Simulation summary

## Ag1 Al1 Sr1 [P2₁3, no. 198]
anisotropic Eliashberg theory in r2SCAN results
anisotropic Eliashberg Tc (r2SCAN): 0.0 K

## Au2 Br6 Sn1 [Fddd, no. 70]
r2SCAN+rVV10 results
theoretical density: 5.81 g/cm3
decomposition energy ΔEd (compound minus competing phases): 69 meV per atom
E_coh: 2.62 eV/atom

## ThAu2As2 [P-3m1]
r²SCAN results
magnetic moment: 0.00 μB per atom

## hexagonal GeSb₂Te₄ [R3̄m, no. 166]
r2SCAN+D4 results
mean atomic volume: 31.4 Å3/atom